Simulation summary

crystal  space group  case  method  V/N [A^3/atom]
Au3Mo  P6_3/mmc  -  PBEsol  16.7
BeMg4Se5  I-4  -  PBEsol  24.0
TiReSeTe3  P3m1  -  LDA  23.2
As4CdGe2Mg  I-4  at 3 GPa  HSE06  23.9
Zr2Pt2GaSb  I-42d  +2.4% uniaxial strain along [110]  PBEsol  20.5
BaMg2N2  P-3m1  -  PET-OMAD-S (machine-learned potential)  15.6
Sr3PbS4  P4/mmm  -  r2SCAN  27.4
InPd2Zn  Fm-3m  -  optB88-vdW  16.5